Computed values

triclinic Rb3Fe4(PO4)4 (P1, no. 1) by r2SCAN => ΔHf -2.15 eV per atom